DFT results

monoclinic MgZnO2 (space group Cm), external pressure of 6 GPa; MACE-MPA-0 (machine-learned potential); minimum optical phonon frequency ω_min at the Γ point (imaginary modes negative): 106.1 cm⁻¹
Ga4TeSe3 (space group P3m1), -2.4% uniaxial strain along [11-20]; PBE+D3(BJ); minimum optical phonon frequency ω_min at the Γ point (imaginary modes negative): 18.07 cm⁻¹
monoclinic TaTi2N3 (space group Cm); MACE-MPA-0 (machine-learned potential); minimum optical phonon frequency ω_min at the Γ point (imaginary modes negative): 180.7 cm⁻¹
hexagonal B4N3P (space group P-6m2); SevenNet-l3i5+D3(BJ) (machine-learned potential) (remark: doubtful: it relaxed to a cell whose proportions differ from the given one's by over 8%); minimum optical phonon frequency ω_min at the Γ point (imaginary modes negative): 38.41 cm⁻¹
β-GaAlO3 (space group C2/m), +3.6% biaxial strain in the (010) plane, other dimensions held; MACE-MPA-0+D3(BJ) (machine-learned potential); minimum optical phonon frequency ω_min at the Γ point (imaginary modes negative): 115.0 cm⁻¹
half-Heusler LuPtBi (space group F-43m); GGA-PBEsol; minimum optical phonon frequency ω_min at the Γ point (imaginary modes negative): 120.9 cm⁻¹
tetragonal LuScO2Br2 (space group P4mm), (001) biaxial strain, ε = -1.2%; SevenNet-l3i5+D3(BJ) (machine-learned potential); minimum optical phonon frequency ω_min at the Γ point (imaginary modes negative): 51.53 cm⁻¹
tetragonal Na2TaNbO6 (space group P4/mmm); MACE-MPA-0+D3(BJ) (machine-learned potential); minimum optical phonon frequency ω_min at the Γ point (imaginary modes negative): -134.6 cm⁻¹
rhombohedral LiNbO3 (space group R3c); MACE-MPA-0 (machine-learned potential); minimum optical phonon frequency ω_min at the Γ point (imaginary modes negative): 128.9 cm⁻¹
rhombohedral ScLa2AlO6 (space group R3); GGA-PBE; minimum optical phonon frequency ω_min at the Γ point (imaginary modes negative): 113.8 cm⁻¹
hexagonal SrAgAs (space group P63/mmc), -2.4% axial strain in the [1-100] direction; LDA; minimum optical phonon frequency ω_min at the Γ point (imaginary modes negative): 47.12 cm⁻¹
CaF2-type CoSi2, -1% axial strain in the [111] direction; GGA-PBE; minimum optical phonon frequency ω_min at the Γ point (imaginary modes negative): 325.5 cm⁻¹